Formula, Symmetry, Case, Theory, Remark, ΔE_f relative to the most stable Ge site (Ni-rich limit set by E_f = 0 for a native defect) [eV], ΔE_f relative to the most stable Ge site (Si-rich limit set by E_f = 0 for a native defect) [eV], "E_f − E_f,min for Ge sites at mid-range chemical potentials [eV]"
NiSi2, No. 225, "additional atom of germanium, having taken the site of one Si, which it pushed off", DFT (r2SCAN), not checked against measurements; a lower pair with a displaced host atom isn't counted; the real crystal may never be dilute in its defects; may not be converged with the cell's size, 4.39, 3.64, 4.01